Computed values

We ran transition-state theory on r²SCAN+rVV10 on the reaction O-H* + Mo(NMe2)4 → O-Mo(NMe2)3* + HNMe2 (Mo(NMe2)4 = tetrakis(dimethylamido)molybdenum) on TiN(111) terminated by a full O overlayer where the next N plane would sit, with one H per three O (at a gas pressure of 10 Pa, in a 0.93 nm² simulation cell) (remark: this method missed its lab check on sticking probabilities; a lower, reacted state exists; from a constrained structure, not a true saddle; with estimated vibrations) and found that its Arrhenius parameter Ea for the rate constant from the adsorbed state at 250 °C is 0.13 eV, its base-10 logarithm of the Arrhenius A factor for reaction from the adsorbed precursor state in s⁻¹ at 250 °C is 9.9, its common logarithm of the forward reaction rate coefficient (per second, from the adsorbed state) at 250 °C is 8.6 and its base-10 logarithm of the reactive sticking coefficient, 250 °C is 0.0. When an O atom (bonded to H and C) of intact adsorbed hexafluoroacetylacetone (enol) on bare Si0.5Ge0.5(100), with buckled dimers (p(2×2)) (coverage 0.82 per nm²) is calculated with PBEsol ΔSCF on r²SCAN+rVV10 geometries (remark: its lab check passed, but had no case like this; one random arrangement of the alloy), the O 1s core-electron binding energy (CEBE) from the adsorbate-free substrate's vacuum level on a scale anchored to one measured line is 537.76 eV. When gaseous AuMe(CO)⁻ (doublet, anion of: carbonyl(methyl)gold) is calculated with ωB97X-D3(BJ), the Hirshfeld charge on Au is -0.02 e, the q_Hirshfeld(CH₃) is -0.43 e, the net Hirshfeld charge on coordinated CO is -0.56 e, the spin population (Hirshfeld) of the gold atom is 0.17, the Hirshfeld spin population on the methyl ligand is 0.05 and the Hirshfeld spin on the bound CO is 0.78. We ran LAK on r²SCAN geometries on InAs (F-43m) with C on 3.12% of the As sites (5.6×10²⁰ cm⁻³) (periodic array of neutral dopants, at the undoped r2SCAN+rVV10 lattice, no spin-orbit coupling) (remark: the same calculation in HSE06 missed its lab check) and found that its shift of the absorption edge to higher energy is 0.237 eV, its optical effective mass of the valence-band holes is 0.506 m0 and its ωp (unscreened) is 1.23 eV. We ran r²SCAN+rVV10 on a surface Cu atom (bonded to 9 Cu, and to Mo of the adsorbate; level with the adsorbate-free surface's top heavy atom) beside the adsorbed product of the step MoO2Cl2 → MoO2Cl* + Cl* on clean Cu(111) (adsorbed at a surface density of 1.14 × 10¹⁴ per cm²) (remark: the product may have lower forms) and found that its smallest bonded Cu–Cu distance is 2.45 Å, its max. Cu-Cu bond distance is 2.62 Å and its length of the Cu-Mo bond to the adsorbed species is 2.46 Å. When a Ga atom (bonded to 5 O; 3.18 Å from the defect) at an O vacancy holding two H (charge +2; as one H on metal and a hydroxyl; the missing O was bonded to 3 Ga; nearest metals Ga at 1.8 Å, Ga at 2.4 Å, Ga at 2.8 Å, Ga at 2.9 Å and Ga at 3.1 Å) in amorphous In-Ga-Zn oxide (In:Ga:Zn = 1:4:1) is calculated with r2SCAN meta-GGA (remark: such values missed their lab check; a learned potential made the glass; the sign means little, as η is near 1), the ⁷¹Ga quadrupolar coupling constant C_Q is -6.1 MHz and the EFG tensor asymmetry is 0.93. We ran a collision-limit estimate on CCSD(T)//PBE0-D3(BJ) on the gas-phase reaction VI → V + I (remark: not checked against measurements; a ground state's spin is unsure; a large T1 diagnostic) and found that its log10 k∞ (s⁻¹), upper bound, 200 °C is -15.4, its log10 k∞ (s⁻¹), upper bound, 300 °C is -10.2 and its log10 k∞ (s⁻¹), upper bound, 400 °C is -6.6. We ran CCSD(T)//PBE0-D3(BJ) on the gas-phase reaction IrHBr2 → IrBr + HBr (remark: not checked against measurements; spin-orbit coupling is treated only roughly; the program warned about an electronic state) and found that its 298 K reaction enthalpy is 216.7 kJ/mol. We ran RPBE on D022 TaPd3 (I4/mmm) and found that its unit-cell parameter a is 3.954 Å and its cell length c is 8.122 Å. As measured, TaPd3 (I4/mmm) has a = 3.89 Å (TiAl3 type (DO22)). We ran RPBE//r²SCAN+rVV10 on the etch step (*Si)(*SiH)SiCl2 + Cl2(g) → (*SiH)SiCl3 + *SiCl (Cl2 breaking the Si-Si back bond; once the site has reacted with 1 HCl) on Si(110) with a monolayer of H (one on each outermost Si atom) (lateral cell size: 1.25 nm²) (remark: r2SCAN+rVV10 missed its lab check on barriers; a lower path may exist) and found that its E(TS) − E(adsorbed reactants) is 1.46 eV, its ΔE‡ measured from the separated reactants is 1.60 eV, its reverse barrier is 5.34 eV and its effective activation energy Ea,eff (greatest rise from any state to any later state) is 1.60 eV. We ran PBE0-D3(BJ)//ωB97X-D3(BJ) on gaseous PhCHO (name: benzaldehyde) (remark: not checked against measurements) and found that its vertical electron affinity EA_v is 0.24 eV and its anion VDE is 0.70 eV. When an O atom (of a hydroxyl; neighbours Zn at 2.16 Å (which has 5 O), In at 2.20 Å (6 O), In at 2.26 Å (6 O); H at 0.977 Å; 0.98 Å from the defect) at interstitial H (charge +1; as a hydroxyl; nearest metals Zn at 2.5 Å, Zn at 2.5 Å, In at 2.6 Å, Zn at 2.7 Å and In at 2.7 Å) in a-In–Ga–Zn–O with cation ratio In:Ga:Zn = 1:1:4 is calculated with LAK with a full core hole on r²SCAN geometries (remark: such values missed their lab check; a learned potential made the glass; includes a lasting rearrangement of the glass), the O K-edge absorption onset shift relative to the same atom without the defect is 1.90 eV and the O K-edge absorption centroid shift relative to the same atom without the defect is 1.05 eV. When the gas-phase dissociative ionization e⁻ + In(C5Me5) → In⁺ + C5Me5 + 2 e⁻ is calculated with ωB97M-V//ωB97X-D3(BJ) (remark: not checked against measurements), the minimum energy thermochemically required for the reaction at 0 K is 8.59 eV. We ran RPBE//rev-vdW-DF2 on loss of a C atom from CNH₂* to the Si-terminated NiSi₂(111) surface, leaving NH₂* + C* and found that its activation energy (Ea) relative to the adsorbed reactant state is 1.04 eV. When Mo (molybdenum) (Im3̄m) (sheared along [1̄1̄1] on (123), cell otherwise free to relax) is calculated with r2SCAN meta-GGA, the relative change in shear-plane spacing at 1.4% shear strain is -0.1 %, the relative change in shear-plane spacing at 3.5% shear strain is -0.2 %, the relative change in shear-plane spacing at 7% shear strain is -0.2 %, the relative change in shear-plane spacing at 10.5% shear strain is 0.0 %, the relative change in shear-plane spacing at 14% shear strain is 0.3 % and the relative change in shear-plane spacing at 17.5% shear strain is 0.8 %. When the surface reaction MoO₂(NH₂)Br₂(ads) → MoO₂(HBr)(NH)Br(ads) on Mo/N-terminated β-Mo₂N(001) is calculated with harmonic transition-state theory on rev-vdW-DF2 (remark: this method missed its lab check on barriers), the log10 kf(200 °C) in s⁻¹ is -1.4, the log10 kf(300 °C) in s⁻¹ is 1.2, the log10 kf(400 °C) in s⁻¹ is 3.0 and the log10 of the reverse rate constant in s⁻¹ at 300 °C is 12.5. When a parallel-plate capacitor of wurtzite-type GaN(0001) with both Pd(111) plates grounded (8 cation planes in the film, lattice mismatch taken up by straining the fcc palladium, sharp-interface monodomain model) is calculated with PBEsol in Quantum ESPRESSO on r²SCAN+rVV10 geometries (remark: the same calculation in HSE06 missed its lab check; in GaN, electron barriers came out too high and hole barriers too low), the electron Schottky barrier height with polarization pointing away from the interface is 1.26 eV, the electron injection barrier at the electrode to which the polarization points is 1.03 eV, the hole SBH at the interface on the tail side of the polarization vector is 0.68 eV and the hole injection barrier at the electrode to which the polarization points is 0.91 eV. When gaseous Cu(acnac)2 (acnac: 4-methylamino-3-penten-2-onato) is calculated with PBE0-D3(BJ), the interatomic distance between the central copper atom and the nitrogen atom of the ligand is 1.957 Å, the interatomic distance between the central copper atom and the oxygen atom of the ligand is 1.920 Å, the IAO partial charge of the central Cu atom is 1.23 e and the Bader partial charge on the Cu centre is 1.16 e. When the MnP-type NiSi(010) / 12.3 C atoms per nm² / MnP-type NiSi(010) junction (listed from the bottom up, close-packed rows parallel) is calculated with PBEsol + Landauer transport (remark: the same calculation in r2SCAN missed its lab check on sharp joins of pure metals; an idealized interface; a lower structure may exist), the specific resistance is 2.08 fΩ m², the average probability of electron reflection is 54.2 % and the area-normalized Landauer conductance is 0.2607 ×10¹⁵ S/m². When the reaction Ti(CH3CH(CH3)O)3* → Ti(CH3CH(CH3)O)2* + CH3CH(CH3)O* on Si-terminated C49-TiSi2(021) (axes a < c < b) is calculated with optB88-vdW//rev-vdW-DF2 (remark: the same calculation in rev-vdW-DF2 missed its lab check), the activation energy (Ea) relative to the adsorbed reactant state is 0.43 eV. We ran HSE06 hybrid DFT on a C vacancy near the interface of SiO2 on 4H-SiC(11-20) (4H-SiC region, 2.2 Å from interface no. 2, 4 Si in the site's first coordination shell) (remark: one site in one model; the defect moves or rebonds away from this site; a charge may be bound only by the small cell) and found that its net magnetic moment (spin only) in charge state -1 is 1 μB, its closest Si–Si distance across the vacancy at charge -1 is 3.09 Å and its maximum on-site spin moment from Hirshfeld partitioning, on Si, charge state -1 is 0.07 μB. We ran rev-vdW-DF2 on Al(Me-amd)(CH₃)* → Al(CH₃)* + Me-amd* on Al/Ir-terminated IrAl(110) (Me-amd: N,N'-dimethylacetamidinate) (remark: the saddle has no imaginary mode on a rigid slab) and found that its d(Al–N) at the transition state for the bond being cleaved is 3.04 Å, its net charge on the adsorbate at the saddle point (Bader partitioning) is 0.61 e and its ΔE_ZPE‡ for the forward reaction is 0.01 eV. We ran LDA on rescaled PBEsol geometries on the (11 1̄ 1) free surface of Ir (iridium) (Fm3̄m) (unreconstructed (100) vicinal) (remark: not checked against measurements) and found that its work function φ is 5.81 eV. When the gas-phase reaction As(NMe2)3 + HF → AsF(NMe2)2 + HNMe2 is calculated with CCSD(T)//PBE0-D3(BJ) (remark: not checked against measurements), the 298 K reaction enthalpy is -40.1 kJ/mol. We ran HSE06-D3(BJ) on r²SCAN+rVV10 geometries on one argon atom on suspended defect-free monolayer 1H-WS₂ (bound by physisorption) and found that its calculated electronic bandgap at the Gamma point (periodic sheet, 81 atoms) is 2.32 eV. We ran r²SCAN+rVV10//rev-vdW-DF2 on N2H4 adsorbed on Ru(0001) precovered with 0.6 cymene per nm² (1.59 nm² cell, cymene: p-cymene) (remark: the same calculation in rev-vdW-DF2 missed its lab check on clean surfaces) and found that its adsorption energy E_ads (negative = bound) is -1.62 eV. We ran HSE06 + transition-state theory with a kT/h prefactor on an N dangling bond (backed by two Si) near the interface of nitrided SiO2 on Si0.75Ge0.25(110) strained to Si (0.3 Å into the amorphous SiO2 from interface 2, total charge +1, reaction: N-H + H in a bond of the channel → bare N + H2) (remark: one path at one site in one model; a route with other bond changes is lower; not checked against measurements) and found that its log₁₀ of the forward reaction rate (s⁻¹) including zero-point energy at 125 °C is -15.8 and its log₁₀ of the forward reaction rate (s⁻¹) including zero-point energy at 400 °C is -3.8. We ran ωB97M-V/C-PCM//B3LYP-D4 on the scission of the germanium–oxygen bond in GeF₃-OSiH₃ (a molecular model for the oxide of SiGe) by HCl in water (with 3 extra water molecules treated explicitly, 1 mol L⁻¹ preassembled etchant, via an associative pathway) (remark: this method missed its lab check) and found that its Gibbs energy of activation at 25 °C taken as the largest increase from the reactants or any preceding minimum is 45.6 kJ/mol and its log₁₀(k_TST/s⁻¹) per bond (25 °C, [preassociated etchant] = 1 M) is 4.8. When the aqueous cleavage of the Ge-F bond of Ge(OH)3-F by water (3 further explicit waters, in pure water, associative path) is calculated with ωB97M-V/C-PCM//B3LYP-D4 (remark: this method missed its lab check), the Gibbs energy of activation at 25 °C taken as the largest increase from the reactants or any preceding minimum is 41.9 kJ/mol and the log10 of the per-bond transition state theory rate in s⁻¹ at 25 °C in pure H2O is 5.5. We ran r²SCAN+rVV10 on the reaction Si-Si + HF → Si-F + H-Si of one molecule with one Si-Si bond in hydrogenated amorphous silicon carbide (a-SiC:H, 42 at.% H, Si₄₀C₄₄H₆₀ cell) (at one 2.48 Å bond picked as typical, with the attacked Si bonded to 3 C and 1 Si, and the leaving Si to 3 C and 1 Si at angles of 99°, 107° and 110° to the bond, with the molecule beside it, before it reacts) (remark: the glass is a bond-switching model) and found that its Bader effective charge of the Si being attacked is 1.84 e, its AIM charge on the departing silicon atom is 2.17 e, its partial charge (Bader) on the molecule's F is -0.80 e and its AIM charge on the hydrogen atom being transferred is 0.70 e. We ran HSE06 hybrid DFT on the complex formed by carbon substituting for silicon and a missing nitrogen atom (C(Si)–v(N)) in β-silicon nitride (P6₃/m) (charge 0, spin 1/2, on the N site with 3 Si at a mean 1.73 Å, about Cs symmetry, nucleus: N with 1 C at 1.46 Å and 2 Si at 1.76 to 1.78 Å, 1.46 Å from the atom with the most spin, mean of 2 alike) and found that its smallest-magnitude principal value of the ¹⁴N hyperfine tensor is -3.00 MHz, its principal component of A(¹⁴N) with the second-largest magnitude is -3.23 MHz, its principal ¹⁴N hyperfine coupling constant of largest magnitude is 5.60 MHz and its core-polarization contribution to the ¹⁴N isotropic hyperfine coupling constant is -1.80 MHz. When an O atom (bonded to 4 Al at 1.90 to 2.06 Å; 3.7 Å into the amorphous Al2O3 from the electrode's outer plane) in a stack of amorphous Al2O3 between Mo(110) electrodes is calculated with LAK ΔSCF on r²SCAN geometries (remark: atoms' shifts narrowly missed their lab check; one small model of the interface; the stack has a lower, rebuilt form; the shift's zero is unsure by a few tenths of an eV), the core-level shift (CLS) of O 1s from its mean binding energy in amorphous Al₂O₃ between 3 and 5.5 Å from the metal is 0.23 eV.